DFT results

We ran HSE06 on fcc Sb (Fm-3m) and found that its calculated band gap is 0.00 eV. Experiment gives Sb (amorphous) a band gap of 0.1 eV.
When NbW2S3Te3 (Cm) is calculated with optB88-vdW, the density of states within about 0.2 eV of the Fermi level is 0.390 states/eV per atom.